Compound & Space group & System & Theory & Remark & Result \\
\hline
CaMg4HgSi & P4/mmm & (111) surface & DFT (r2SCAN) & perhaps lowered by a distortion & surface energy per unit area 0.56 J/m2 \\
Sc$_{5}$B$_{4}$N$_{3}$ & P$\bar{3}$m1 & spin-orbit: if heavy & DFT (r2SCAN) & - & line resistivity at 8 nm linewidth and 300 K (square cross-section, r2SCAN with any spin-orbit coupling correction) 32.9 micro-ohm cm \\
TlBi3Te2I6 & C2 & - & Slack's formula on r²SCAN+rVV10's elastic constants & - & lattice thermal conductivity at 300 K from the Slack model 0.2 W m-1 K-1 \\
Ta$_{2}$Ti$_{2}$N$_{5}$ & C2/m & - & r²SCAN, from the optical spectrum & - & plasma frequency of the conduction electrons 4.95 eV \\
Bi$_{2}$SnNa$_{3}$ & Pmma & - & r²SCAN+rVV10 & - & minimum plasma energy over polarizations 2.79 eV; second-highest principal plasma energy divided by the highest 1; flat-surface absorptance averaged over the solar spectrum 26 %; daylight transmittance at a film thickness of 10 nm 71 %; LSPR quality factor −ε′/ε″ (λ = 1064 nm) 5.54; power reflection coefficient at 1064 nm 85 % \\
PdBa$_{3}$O$_{4}$ & Pmmm & - & r²SCAN+rVV10 & - & ΔE$_{f}$ -2.40 eV/atom \\
AuPt$_{2}$Sc$_{3}$SiSb$_{2}$ & Imm2 & - & DFT (r2SCAN) & - & magnetization M 0.00 Bohr magnetons per atom \\
Y$_{3}$N$_{2}$Te & P6$_{3}$/mmc & - & DFT (r2SCAN) & - & bulk modulus B$_{0}$ 119 GPa \\
KTaN2 & I-42d & (101) surface & DFT (r2SCAN) & - & ionization potential (IP) 3.31 eV \\
Zn$_{13}$Sb$_{10}$ & C2 & temperature: 600, bands: hse06, doping: 19 & Boltzmann transport at a constant relaxation time (r²SCAN's bands fitted to HSE06's, with spin-orbit coupling) & - & p-type Seebeck coefficient S (10¹⁹ cm⁻³, 600 K, CRTA) 356 μV/K; hole conductivity effective mass at 600 K and a carrier concentration of 10¹⁹ cm⁻³ 0.47 m_e; complexity factor at 600 K under 10¹⁹ cm⁻³ hole doping 2.2; maximum p-type power factor at 600 K (τ = 10 fs) 20.9 μW/(cm K²); best-axis power factor S²σ at optimal hole doping at 600 K for a relaxation time of 10 fs 31.2 μW/(cm K²); p-type power factor anisotropy at 600 K (best-axis peak over worst-axis value at the same doping) 2.1 \\
K$_{2}$Ge$_{2}$TaNbO$_{10}$ & P$\bar{1}$ & - & DFT (r2SCAN) & - & volume 13.5 Å³ per atom \\
HfRaO$_{3}$ & Pm$\bar{3}$m & - & hybrid DFT (HSE06) & - & ΔE$_{f}$ -3.36 eV/atom \\
Li3MgNiO2F3 & P4/nmm & - & DFT (r2SCAN) & - & ΔE$_{f}$ -2.71 eV/atom \\
pyrophanite (MnTiO3) & R-3 & - & Meep, on r²SCAN+U with the gap of HSE06 & - & wire-grid extinction ratio (ER) at λ = 193 nm 34.7 dB; transmission of the wire grid at 193 nm 26 % \\
SnZrO$_{4}$ & Pmmm & - & hybrid DFT (HSE06) & - & theoretical minimum direct band gap 3.74 eV; theoretical energy gap including spin-orbit interaction 3.75 eV; mass per unit volume 6.11 g/cm^3; E$_{hull}$ (compound itself excluded from the hull) 33 meV atom⁻¹ \\
RhNi$_{3}$NaCs$_{2}$Te$_{6}$ & R$\bar{3}$m & temperature: 300, bands: hse06, doping: 19 & Boltzmann transport with scattering in proportion to the density of states (r²SCAN's bands fitted to HSE06's, with spin-orbit coupling) & - & Seebeck coefficient α at 300 K for 10¹⁹ cm⁻³ electron doping with relaxation time τ ∝ 1/DOS -358 μV/K; thermopower at 300 K for 10¹⁹ cm⁻³ hole doping with a scattering rate proportional to the density of states 452 μV/K \\
(112) Tc$_{4}$VSi$_{3}$ surface & I4/mcm & - & DFT (r2SCAN) & - & electron work function 4.42 eV \\
trigonal Mg₂Mn(CN₂)₃ & P3̄m1 & temperature: 300 & hybrid DFT (HSE06) & without scattering by spins & κ$_{ph}$ at 300 K along the most thermally conductive direction, from the BTE at the HSE06 level 11.09 W m-1 K-1; HSE06-BTE average κ$_{lat}$ at 300 K with no isotope scattering 10.46 W m-1 K-1; a-axis lattice thermal conductivity at 300 K (BTE, HSE06) 11.09 W m-1 K-1; κ$_{L}$ along b at 300 K (BTE, HSE06) 11.09 W m-1 K-1; c-axis κ$_{l}$ at T = 300 K obtained by solving the BTE at the HSE06 level 8.93 W m-1 K-1 \\
Sr3NdO4 & Pm-3m & - & r²SCAN+rVV10 & - & minimum plasma energy over polarizations 3.90 eV; second-highest principal plasma energy divided by the highest 1; flat-surface absorptance averaged over the solar spectrum 53 %; daylight transmittance at a film thickness of 10 nm 94 %; LSPR quality factor −ε′/ε″ (λ = 633 nm) 0.91; power reflection coefficient at 633 nm 43 % \\
W$_{2}$AsTe$_{4}$ & P$\bar{3}$m1 & - & r²SCAN+rVV10 & - & volume 25.6 Å³ per atom \\
AuCa & Pm$\bar{3}$m & - & DFT (r2SCAN) & - & second-highest principal plasma energy divided by the highest 1; flat-surface absorptance averaged over the solar spectrum 30 %; daylight transmittance at a film thickness of 10 nm 57 %; LSPR quality factor −ε′/ε″ (λ = 633 nm) 1.06; power reflection coefficient at 633 nm 59 %; polarised reflectance contrast ΔR at 633 nm 0 points \\
Ca4MgNi & F-43m & - & DFT (r2SCAN) & - & shear modulus G 12 GPa; Young's modulus 32 GPa \\
half-Heusler CoZrAs & - & - & Meep, on r²SCAN with the gap of HSE06 & - & wire-grid extinction ratio (ER) at λ = 365 nm 52.0 dB; transmission of the wire grid at 365 nm 52 % \\
GaZn$_{2}$CuTe$_{4}$ & I$\bar{4}$ & - & DFT (r2SCAN) & - & mass per unit volume 5.75 g/cm^3; E$_{hull}$ (compound itself excluded from the hull) 6 meV atom⁻¹; energy of cohesion 2.79 eV/atom \\
TaAlB4 & P6/mmm & - & r²SCAN+rVV10, with independent particles & - & thin-film extinction coefficient (k) at λ = 193 nm 1.89; film refractive index at 193 nm 2.50; thickness for OD 3 at 193 nm 54 nm \\
NaSrCdAlS4 & Pc & (010) surface & DFT (r2SCAN) & - & ionization potential (IP) 5.26 eV \\
NbBa$_{2}$O$_{4}$ & I4/mmm & - & DFT (r2SCAN) & - & maximum local magnetic moment 0.30 μB; magnetization 0.00 T; spin polarization ratio at the Fermi energy (absolute value) 0.00 %; min(E$_{non}$-FM) − E$_{FM}$ -9 meV per magnetic atom \\
In3SbTe3 & Cm & (100) surface & r²SCAN+rVV10 & may be polar & surface energy per unit area 0.45 J/m2 \\
B20 GaPt & - & - & DFT (r2SCAN) & - & minimum over directions of the r2SCAN phonon-limited resistivity ρ at 300 K 28.29 micro-ohm cm; resistivity anisotropy ρ$_{max}$/ρ$_{min}$ (r2SCAN) 1.00; phonon-limited electrical resistivity at 77 K from the Ziman formula 5.50 micro-ohm cm; r2SCAN phonon-limited TCR at 300 K 0.349 % per K; Drude momentum relaxation time at T = 300 K calculated with r²SCAN 15.9 fs; intraband plasma energy at the r2SCAN level 3.29 eV \\
(401) Er$_{3}$Li$_{8}$Na$_{3}$O$_{10}$ surface & C2/c & - & DFT (r2SCAN) & - & surface energy per unit area 0.96 J/m2 \\
MoNbCN & Pmm2 & - & DFT (r2SCAN) & - & shear modulus G 238 GPa; Young's modulus 581 GPa \\
Al$_{4}$HfC$_{4}$ & R3m & - & DFT (r2SCAN) & - & bulk modulus B$_{0}$ 186 GPa \\